Calculated properties

Crystal, Space group, Method, Result
CaRhSn2, Cmcm, DFT-r2SCAN, plasma frequency 4.2 eV; root-mean-square Fermi velocity 0.65 ×10⁶ m/s; ħω_ln 13 meV; root-mean-square phonon energy ħω_2 weighted by electron–phonon coupling 15 meV; λ⟨ω²⟩ 64 meV²; phonon energy at 50% of the integrated e-ph coupling strength λ 13 meV
Ga2Se2S, Cc, DFT-r2SCAN, elastic tensor component C44 26.3 GPa; elastic tensor component C55 22.1 GPa; elastic tensor component C66 22.7 GPa; elastic tensor component C15 -3.3 GPa; elastic tensor component C25 -0.6 GPa; elastic tensor component C35 -5.2 GPa